First-principles data

## Nb5Ru in P4/mmm
PBEsol results
remark: without LO-TO splitting
top optical phonon: 250 cm⁻¹

## YZn2Ge2 in Cmcm
PBEsol results
remark: without LO-TO splitting
top optical phonon: 225 cm⁻¹

## Ir₃Hf₂Y₂ in R3̄m
MACE-MPA-0 (machine-learned potential) results
remark: without LO-TO splitting
top optical phonon: 168 cm⁻¹

## AlZn₂Y₂ in P4/mbm
PET-MAD-S 1.6 (machine-learned potential) results
remark: without LO-TO splitting
top optical phonon: 213 cm⁻¹

## SnAgAu₄ in C2/m
PBEsol results
remark: without LO-TO splitting
top optical phonon: 150 cm⁻¹

## Al₆Ir₅ in Immm
PBEsol results
remark: without LO-TO splitting
top optical phonon: 397 cm⁻¹

## Ru4Pt3 in I4/mmm
PET-MAD-S 1.6 (machine-learned potential) results
remark: without LO-TO splitting
top optical phonon: 255 cm⁻¹

## CaMg4La5 in P4/mmm
PET-OMat-S (machine-learned potential) results
remark: without LO-TO splitting
top optical phonon: 196 cm⁻¹

## SnCu₂Pd₂ in C2/m
MACE-MPA-0 (machine-learned potential) results
remark: without LO-TO splitting
top optical phonon: 181 cm⁻¹

## NiCoFe₂ in Pmmm
EAM (force field) results
remark: without LO-TO splitting
top optical phonon: 297 cm⁻¹

## PtCu2Al2 in P3m1
MACE-MPA-0 (machine-learned potential) results
remark: without LO-TO splitting
top optical phonon: 341 cm⁻¹

## Ni₅Co in P6̄m2
MEAM (force field) results
remark: without LO-TO splitting
top optical phonon: 305 cm⁻¹

## Ni₃Rh in Pmmn
PBEsol results
remark: without LO-TO splitting
top optical phonon: 284 cm⁻¹

## Sn₂AgAu in P2₁/m
PET-OMat-S (machine-learned potential) results
remark: without LO-TO splitting
top optical phonon: 124 cm⁻¹

## AgRbF₂ in R3̄m
PBEsol results
remark: without LO-TO splitting
top optical phonon: 482 cm⁻¹

## MnRhCoSi in F-43m
MACE-MPA-0 (machine-learned potential) results
remark: without LO-TO splitting
top optical phonon: 291 cm⁻¹

## Co₂IrTi₃ in P4/mmm
MACE-MPA-0 (machine-learned potential) results
remark: doubtful: it relaxed to a cell whose proportions differ from the given one's by over 8%; without LO-TO splitting
top optical phonon: 275 cm⁻¹

## Ni₆CoHf₂ in C2/m
PET-OMat-S (machine-learned potential) results
remark: without LO-TO splitting
top optical phonon: 390 cm⁻¹

## Ni₅Ir in C2/m
r2SCAN results
remark: doubtful; without LO-TO splitting
top optical phonon: 277 cm⁻¹

## CoNbSi in P4/nmm
MACE-MPA-0 (machine-learned potential) results
remark: without LO-TO splitting
top optical phonon: 352 cm⁻¹

## InZrSc₂ in I4/mmm
BEEF-vdW results
remark: without LO-TO splitting
top optical phonon: 229 cm⁻¹

## Ni₄Co₃Fe₂ in C2/m
MEAM (force field) results
remark: doubtful: it relaxed to a cell whose proportions differ from the given one's by over 8%; without LO-TO splitting
top optical phonon: 309 cm⁻¹

## Cu₄AgPt₂ in R3m
PET-MAD-S 1.6 (machine-learned potential) results
remark: without LO-TO splitting
top optical phonon: 242 cm⁻¹

## AlZn₂PdPt₂Ti₃ in Amm2
PBEsol results
remark: without LO-TO splitting
top optical phonon: 345 cm⁻¹